polar orthorhombic (Pca21) ZrO2 with N on 3.12% of the anion sites and compensating vacancies on 1.56% of the O sites, (111) film at -2% biaxial strain, Zr32O61N2 cell, single domain, axis 1 the long one and 3 along the polarization as counted from fluorite by r2SCAN (remark: not checked against measurements) => piezoelectric modulus e33 -1.43 C/m², piezoelectric modulus e31 -0.99 C/m², piezoelectric modulus e32 -1.71 C/m², piezoelectric modulus e15 -0.11 C/m², piezoelectric modulus e24 0.76 C/m²